Simulation summary

Calculations on the reaction O-Mn(iPr-amd)* + H2O → O-Mn(OH)* + HiPr-amd (co-reactant's ligand exchange; following O-H* + Mn(iPr-amd)2 → O-Mn(iPr-amd)* + HiPr-amd; the grafted Mn is bonded to one O and one OH of the surface; iPr-amd = N,N'-diisopropylacetamidinato) on α-cristobalite SiO2(101) with 4.9 single Si-OH groups per nm² (lateral cell area of 1.63 nm²) with transition-state theory on HSE06-D3(BJ)//r2SCAN+rVV10 (remark: r2SCAN+rVV10 missed its lab check on barriers; a higher saddle may lie on the way; a lower path may exist; the products lie above the transition state; the saddle may be that of another motion) yield a log10 of the reaction rate per free site in s⁻¹ from the gas at 1 Torr and 100 °C of 4.1, a log10 of the reaction rate per free site in s⁻¹ from the gas at 1 Torr and 200 °C of 3.9, a log10 of the reaction rate per free site in s⁻¹ from the gas at 1 Torr and 300 °C of 3.8, a log10 of the reaction rate per free site in s⁻¹ from the gas at 1 Torr and 400 °C of 3.8, a log₁₀ of the first-order rate constant for reaction from the adsorbed state, in s⁻¹, at 100 °C of 5.9 and a log₁₀ of the first-order rate constant for reaction from the adsorbed state, in s⁻¹, at 200 °C of 7.8.
With transition-state theory on r2SCAN+rVV10, we obtain for the etch step F2(g) → F (on a further Ge) + F (on a further H), with the surface's Ge-Ge and Ge-H parted, which frees HF, with the surface's Ge-Ge formed (the first reaction of F2 near the Ge-Ge back bond of (*Ge)(*GeH)GeF2; once the site has reacted with 1 HF) on Ge(110) with a monolayer of H (one on each outermost Ge atom) (1.36 nm² slab model) (remark: this method missed its lab check on barriers; another bond may react more easily; the saddle may be that of another motion) a log10 of the reaction rate per free site in s⁻¹ from the gas phase at 1 Torr and 250 °C of 4.8 and a log10 of the reaction rate per free site in s⁻¹ from the gas phase at 1 Torr and 600 °C of 4.7.